First-principles data

compound; symmetry; theory; near-Fermi-level density of states (DOS, window half-width ≈ 0.2 eV) [states/eV per atom]; DOS spin polarization near EF [%]; maximum spin magnetic moment on a single atom [Bohr magnetons]
Fe1 Pt8; I4/mmm, tetragonal; r²SCAN; 0.836; -0.16; 3.589